DFT results

Compound  Space group  Method  Remark  Net magnetic moment [μB/atom]
monoclinic B₂O₃  Cc  HSE06  -  0.00
triclinic Gd₉Ti₆NbO₂₈  P1  r2SCAN  the magnetic order is undecided  0.16